We ran PBEsol on Mg4ZnNi3O8 (P-6m2) (remark: doubtful) and found that its formation enthalpy is -1.70 eV/atom.
When Ca2LaAg2Ge2 (R-3m) is calculated with HSE06 (remark: doubtful: it includes the strain energy of another functional's geometry), the formation enthalpy is -0.52 eV/atom.
We ran r2SCAN on Mo6SbAs (Pm-3) and found that its formation enthalpy is 0.07 eV/atom.
We ran r2SCAN+rVV10 on RuRhCoAl (P3m1) and found that its formation enthalpy is -0.22 eV/atom.
When AgC2O2 (P21/c) is calculated with HSE06 (remark: doubtful: it includes the strain energy of another functional's geometry), the formation enthalpy is -0.37 eV/atom.
We ran HSE06 on Pt2Cu13 (P-1) (remark: doubtful: it includes the strain energy of another functional's geometry) and found that its formation enthalpy is -0.08 eV/atom.
We ran r2SCAN+rVV10 on Sr2BaCd3Pb2Te8 (C2/m) (remark: doubtful: it includes the strain energy of another functional's geometry) and found that its formation enthalpy is -0.97 eV/atom.
We ran PBEsol on Sc6PtSe2 (P-62m) and found that its formation enthalpy is -1.03 eV/atom.
When Sr4MgZn3 (I4/mmm) is calculated with MACE-MPA-0 (machine-learned potential), the formation enthalpy is -0.14 eV/atom.
We ran r2SCAN on AuBiTe (P213) and found that its formation enthalpy is -0.08 eV/atom.
When Ta5MoSi8 (Amm2) is calculated with LDA (remark: doubtful: it includes the strain energy of another functional's geometry), the formation enthalpy is -0.43 eV/atom.
When Cd2Zn3HgS5Te (P1) is calculated with PET-OMat-S (machine-learned potential), the formation enthalpy is -0.59 eV/atom.
When W2VSnS8 (Imm2) is calculated with r2SCAN (remark: doubtful: it includes the strain energy of another functional's geometry), the formation enthalpy is -0.67 eV/atom.
When MgCu2GeTe4 (I-42m) is calculated with PET-OMAD-S (machine-learned potential), the formation enthalpy is -0.22 eV/atom.
When Sc6AlN7 (R-3m) is calculated with PET-OMat-S (machine-learned potential), the formation enthalpy is -1.84 eV/atom.
We ran r2SCAN on Pd7BiTe2 (I4/mmm) and found that its formation enthalpy is -0.26 eV/atom.